## cubic TiV$_2$Ir (space group F-43m, cubic), $\mathrm{Cr_{V}}$ defect (next to 4 Ti and 4 V), 1 out of 16
HSE06 hybrid DFT results
energy of substitution: 0.82 eV

## monoclinic BiRhBr$_6$ (space group C2, monoclinic), nanosheet, 3-layer slab
HISS results
CBM effective mass: 3.55 m₀

## tetragonal MgZr$_2$In (space group P4/mmm, tetragonal), $\mathrm{Sn_{In}}$ defect, 1 out of 8
HSE06 hybrid DFT results
energy of substitution: -0.51 eV

## orthorhombic strontium selenite (SrSeO$_3$) (space group Pnma, orthorhombic), $\mathrm{Zr_{Se}}$ defect, 1 out of 8
DFT (PBEsol) results
energy of substitution: -5.03 eV

## (11-20)-oriented rhombohedral TiMoC surface (space group R3m, rhombohedral), 4.5 Å thick
MS-PBEl results
theoretical band-gap energy: 0.00 eV

## (10-10)-oriented trigonal Ba$_6$PtNi surface (space group P-31c, trigonal), 13.2 Å thick
r2SCAN meta-GGA results
near-Fermi-level density of states (DOS, window half-width ≈ 0.2 eV): 0.830 states/eV per atom

## (10-10)-oriented hexagonal CaPtAl surface (space group P-62m, hexagonal), 11.8 Å thick
r2SCAN meta-GGA results
remark: doubtful
near-Fermi-level density of states (DOS, window half-width ≈ 0.2 eV): 0.445 states/eV per atom

## (11-20)-oriented hexagonal BaZnSn surface (space group P6$_3$/mmc, hexagonal), 4.6 Å thick
MACE-MPA-0 (machine-learned potential) results
surface formation energy: 0.60 J/m²

## orthorhombic Mg$_2$AgGa$_8$ (space group Cmmm, orthorhombic), $\mathrm{Ge_{Ga}}$ defect (site 3 of 3), 1 out of 24
SOGGA results
remark: doubtful: it includes the strain energy of another functional's geometry
energy of substitution: 0.22 eV

## paratellurite (tellurium(IV) oxide), $\mathrm{Cu_{Te}}$ defect, 1 out of 16
DFT (PBEsol) results
energy of substitution: 3.52 eV

## hexagonal Zr$_5$In (space group P-62m, hexagonal), $\mathrm{Mo_{Zr}}$ defect (next to 2 In and 10 Zr), 1 out of 30
r²SCAN+SOC results
remark: doubtful: it includes the strain energy of another functional's geometry
energy of substitution: 0.95 eV

## (100)-oriented tetragonal ZrPd$_3$ surface (space group I4/mmm, tetragonal), 4.0 Å thick
r2SCAN meta-GGA results
work function Φ: 4.36 eV

## triclinic ordered Sn$_{0.5}$Ge$_{0.5}$ (space group P-1, triclinic), $\mathrm{In_{Sn}}$ defect (site 2 of 3), 1 out of 12
r²SCAN+SOC results
remark: doubtful: it includes the strain energy of another functional's geometry
energy of substitution: 0.22 eV

## Ta2WAlC2 (space group P3m1)
r2SCAN meta-GGA results
a-axis lattice constant: 3.074 Å
lattice parameter c: 18.99 Å

## K2H2Co3V2O10 (space group C2/m), N substituting for O (site 4 of 4), 1 in 20
DFT (PBEsol) results
a-axis lattice constant: 14.94 Å
lattice parameter b: 5.795 Å
lattice parameter c: 5.151 Å
avg. dopant–NN distance: 1.752 Å
volumetric strain based on volume per atom: -0.234 %

## CsHg2GaSe4 (space group I222), (001) surface, 9.1 Å film
HISS results
theoretical minimum vertical band gap: 3.141 eV

## rhombohedral Mg$_4$Pt$_2$PdAu (space group R-3m, rhombohedral)
HSE06 hybrid DFT results
theoretical band-gap energy: 0.00 eV

## orthorhombic Cu$_4$ZnAl$_3$ (space group Pmma, orthorhombic), $\mathrm{Sn_{Al}}$ defect (site 1 of 3), 1 out of 12
r²SCAN-L results
near-Fermi-level density of states (DOS, window half-width ≈ 0.4 eV): 0.217 states/eV per atom

## (010)-oriented orthorhombic MgHg$_2$SSe$_2$ surface (space group Cmc2$_1$, orthorhombic), 10.9 Å thick
HSE06 hybrid DFT results
theoretical minimum vertical band gap: 1.824 eV

## hexagonal YTaN$_2$ (space group P6$_3$/mmc, hexagonal), $\mathrm{Lu_{Y}}$ defect, 1 out of 8
SevenNet-0 (machine-learned potential) results
energy of substitution: -0.56 eV

## Ti5TaRu6 (space group Immm)
DFT (PBEsol) results
near-Fermi-level density of states (DOS, window half-width ≈ 0.4 eV): 0.451 states/eV per atom
Hill-averaged shear modulus G$_H$: 117.5 GPa
E$_{Hill}$: 303.5 GPa
Voigt-Reuss-Hill Poisson ratio ν$_{VRH}$: 0.291
isotropic aggregate V$_P$: 6.350 km s⁻¹
aggregate shear-wave velocity V$_S$: 3.447 km s⁻¹

## rhombohedral vanadium sesquisulfide (V$_2$S$_3$) (space group R-3c, rhombohedral), (11-20) surface plane, 5.6 Å thick
DFT (PBEsol) results
near-Fermi-level density of states (DOS, window half-width ≈ 0.2 eV): 0.803 states/eV per atom

## Se2S (space group P21), Sb substituting for Se (site 2 of 2), 1 in 24
rVV10 results
theoretical occupied-unoccupied gap: 0.176 eV

## orthorhombic ordered V$_3$Sn$_{0.25}$Ge$_{0.75}$ (space group Pmmm, orthorhombic), $\mathrm{As_{Ge}}$ defect (site 2 of 2), 1 out of 6
r2SCAN meta-GGA results
energy of substitution: -0.59 eV